Simulation summary

Cu (space group Fm-3m, cubic), substitutional-interstitial Ni-N pair (Ni on the Cu site), 108-site supercell by RPBE on rescaled r2SCAN geometries (remark: not checked against measurements; only an order of magnitude, with no vibrational entropy) => base-10 logarithm of the mass-action constant for pair formation at 100 °C (dilute solution, concentrations per host atom) 5.2, base-10 logarithm of the mass-action constant for pair formation at 400 °C (dilute solution, concentrations per host atom) 3.2
gallium-doped wurtzite Zn0.67Mg0.33O (4.17% of the cation sites) with 2.08% compensating cation vacancies, stress-free, one quasi-random Zn29Mg16Ga2O48 cell, single domain by DFT-HSE06 (remark: the same calculation in r2SCAN+rVV10 missed its lab check) => d33 13.6 pm/V, d31 -6.0 pm/V, d15 -8.9 pm/V, substrate-clamped piezoelectric response d33,f along c 7.39 pm/V
SiH4* dissociation to SiH3* + H* on Si/Mo(321) with 5.4 Si atoms/nm², 1.11 nm² cell by harmonic transition-state theory on rev-vdW-DF2 (remark: this method missed its lab check on clean surfaces' barriers; an adsorbed state may be short-lived; it may split as it lands) => log10 of the forward rate constant in s⁻¹ at 200 °C 12.9, log10 of the forward rate constant in s⁻¹ at 300 °C 12.9, log10 of the forward rate constant in s⁻¹ at 400 °C 12.9
amorphous In2O3, In atom (bonded to 5 O; 3.76 Å from the defect) at an O vacancy (charge +2; the missing O was bonded to 4 In; nearest metals In at 2.4 Å, In at 2.4 Å, In at 2.4 Å, In at 2.5 Å and In at 3.1 Å) by HSE06 on r2SCAN geometries (remark: such values missed their lab check, which had only other elements; a learned potential made the glass) => QCC C_Q for In-115 278 MHz